First-principles data

When the tetragonal Cu2ZnSnSe4 (100)/cubic Si (110) interface is calculated with r2SCAN+rVV10, the work of separation per unit area is 1.60 J/m2, the shortest interfacial contact distance is 2.28 angstrom and the potential step due to the interface dipole is 0.444 eV.
When P42/mnm TaO2(110) on P-62m CaAgP(10-10) is calculated with r2SCAN+rVV10 (remark: this method failed a lab check: work of separation), the work of separation per unit area is 2.15 J/m2.
We ran r2SCAN+rVV10 on the trigonal SiTe2 (10-10)/cubic Mo (111) interface and found that its work of separation per unit area is 3.27 J/m2, its shortest interfacial contact distance is 2.50 angstrom and its Φ(SiTe2) − Φ(Mo) is 0.723 eV.
We ran r2SCAN+rVV10 on the hexagonal NbSi2 (0001)/cubic BaSnO3 (100) interface (remark: this method failed a lab check: work of separation) and found that its work of separation per unit area is 2.08 J/m2.
We ran r2SCAN+rVV10 on F-43m InAs(110) on R-3 MgPSe3(0001) and found that its work of separation per unit area is 0.201 J/m2, its shortest interfacial contact distance is 3.58 angstrom and its potential step due to the interface dipole is 0.148 eV.
When the tetragonal InGaP2 (100) [zincblende (110)]/cubic PtP2 (110) interface, coincidence cell 2 is calculated with r2SCAN+rVV10, the work of separation per unit area is 1.83 J/m2, the shortest interfacial contact distance is 2.42 angstrom and the potential step due to the interface dipole is -0.0292 eV.
When I4/mmm MoSi2(001) on R-3m BaTiF6(10-10) is calculated with r2SCAN+rVV10 (remark: this method failed a lab check: work of separation), the work of separation per unit area is 0.321 J/m2.
We ran r2SCAN+rVV10 on Fm-3m Au(100) on Pbca ZnAs(001), fit 4 (remark: this method failed a lab check: work of separation) and found that its work of separation per unit area is 1.51 J/m2.